First-principles data

Within PBEsol on HSE06 geometries, a complex of substitutional Hf on the Al site and an Al vacancy in wurtzite AlN (P6_3mc, hexagonal) (charge 0, spin 1, about Cs symmetry, nucleus: Al with 4 N at 1.87 to 1.89 Å, 1.87 Å from the atom with the most spin, mean of 2 alike, the higher in isotropic coupling's size of 2 such) (remark: the isotropic part lacks core polarization) is found to have an isotropic ²⁷Al HFCC of -12.7 MHz and an axial part b of the aluminum-27 hyperfine interaction (A∥ = A_iso + 2b) of 0.47 MHz.
Within PBEsol on HSE06 geometries, a vacancy of O next to interstitial H in θ-Al2O3 (C2/m) (charge 0, spin 1/2, on the O site with 3 Al at a mean 1.79 Å, about Cs symmetry, nucleus: Al with 1 H at 1.72 Å and 5 O at 1.85 to 2.01 Å, 3.37 Å from the atom with the most spin) (remark: this charge is never the stable one; the isotropic part lacks core polarization) is found to have an isotropic ²⁷Al HFCC of 260 MHz and an axial part b of the aluminum-27 hyperfine interaction (A∥ = A_iso + 2b) of 13.7 MHz.